Crystal; Case; Functional; Remark; Bond length of the newly formed N–Zn bond in the product state [Å]
δ-ZnCl2 cut to expose its (100) plane; ligand transfer Cl* + H(Me2amd) → Me2amd* + HCl (Me2amd = N,N'-dimethylacetamidinate), which hands Me2amd to a top Zn atom (originally bonded to 4 Cl), 1.82 nm² cell; r2SCAN+rVV10; "other bonds change too; the product has a lower form"; 1.99